DFT results

crystal, space group, case, theory, computed smallest direct gap [eV]
BeLiP, #129, "(100) surface plane, d_slab = 3.6 Å", HSE06@PBE, 2.496